First-principles data

[LDA] (10-10)-oriented rhombohedral YSc2Pd4In surface [R-3m, #166], 5.4 Å slab (remark: doubtful: it includes the strain energy of another functional's geometry): surface energy = 1.55 J/m2